Computed values

CoNiCuAl (P4mm, No. 99), lattice fixed to that of IrNiCuAl | PBEsol | DOS near EF (about ±0.2 eV) 0.963 states/eV per atom | degree of spin polarisation around EF -56.97 % | maximum site-projected spin moment 1.588 Bohr magnetons
HgGeSeTe (P4/mmm, No. 123) | r²SCAN | DOS near EF (about ±0.2 eV) 0.306 states/eV per atom | mean Fermi speed 6.258 10⁵ m/s
AuInClBr (Amm2, No. 38) | optB88-vdW (remark: doubtful) | DOS near EF (about ±0.2 eV) 0.125 states/eV per atom
TiNbGe2 (Cmmm, No. 65), applied [010]–[001] shear of +2.4% | LAK | DOS near EF (about ±0.2 eV) 0.421 states/eV per atom
CsCl-type SmCd (Pm-3m) | PBEsol | DOS near EF (about ±0.2 eV) 4.360 states/eV per atom | mean Fermi speed 0.839 10⁵ m/s | degree of spin polarisation around EF 87.25 % | maximum site-projected spin moment 5.506 Bohr magnetons
Hf2Nb (P-3m1, No. 164), pressurized to 1 GPa | SCAN | DOS near EF (about ±0.2 eV) 0.862 states/eV per atom
Sc3Zn (Pm-3m, No. 221) | r²SCAN | DOS near EF (about ±0.2 eV) 1.246 states/eV per atom | mean Fermi speed 1.977 10⁵ m/s
TaSe2 (P63/mmc) | LDA | DOS near EF (about ±0.2 eV) 0.818 states/eV per atom
Hf4C3N (R-3m) | r2SCAN+rVV10 | DOS near EF (about ±0.2 eV) 0.141 states/eV per atom
molybdenum (Mo), ε_[111] = +2.4%, uniaxial | LDA | DOS near EF (about ±0.2 eV) 0.624 states/eV per atom | mean Fermi speed 8.198 10⁵ m/s | strain energy 6.740 meV per atom | uniaxial normal stress (compression negative) 5.903 GPa
AuIn3 (I4/mmm) | PBEsol | DOS near EF (about ±0.2 eV) 0.454 states/eV per atom | mean Fermi speed 12.59 10⁵ m/s
Fe2Pt3PdNi2 (Pmm2, No. 25), ε_[001] = -1.6%, uniaxial | LDA | DOS near EF (about ±0.2 eV) 0.971 states/eV per atom | degree of spin polarisation around EF -53.16 % | maximum site-projected spin moment 3.122 Bohr magnetons